{"formula": "CoAs2O6", "sg": "P-31m", "xc": "r²SCAN+U+rVV10", "magnetic moment [μB per atom]": 0.00}
{"formula": "(110) monoclinic RbNaPbO3 surface", "sg": "No. 15", "xc": "r2SCAN", "ionization energy [eV]": 4.53}
{"formula": "calcite-type GaBO3", "sg": "R-3c", "xc": "r²SCAN, quasi-harmonic to first order", "mean linear thermal expansion at 300 K by r2SCAN [10⁻⁶/K]": 6.0, "mean linear thermal expansion from 300 to 1000 K by r2SCAN [10⁻⁶/K]": 7.6, "mean Grüneisen parameter at 300 K by r2SCAN": 1.25, "thermal pressure coefficient at 300 K by r2SCAN [MPa/K]": 3.64}
{"formula": "Ti2Mn3Ge", "sg": "P63/mmc", "case": "(11-22) surface", "xc": "r2SCAN", "work function [eV]": 4.02}
{"formula": "(301) tetragonal KInSe2 surface", "sg": "No. 140", "xc": "r2SCAN", "surface energy [J/m²]": 0.32}
{"formula": "CaBe2N2", "sg": "I4/mcm", "xc": "derived from r²SCAN and from AFQMC on cohesion (with the RPA's size correction)", "cohesive energy by AFQMC per volume [eV/Å³]": 0.4742}
{"formula": "tetragonal LuNi2Ge3", "sg": "No. 139", "xc": "r²SCAN+DMFT at 600 K with a fixed double counting, paramagnetic", "paramagnet's gap by DMFT [eV]": 0.0, "mass enhancement by DMFT": 1.20, "electronic heat capacity coefficient γ by DMFT, per formula unit [mJ/(mol K²)]": 6.9, "largest instantaneous local moment along one axis by DMFT [μB]": 0.99, "paramagnet's largest lasting local moment along one axis by DMFT [μB]": 0.10}
{"formula": "monoclinic CrTiSe4", "sg": "No. 10", "xc": "r2SCAN", "density [g/cm³]": 5.22, "energy above competing phases [meV/atom]": 30, "cohesive energy [eV/atom]": 4.01, "states at Fermi level [per eV per atom]": 0.39}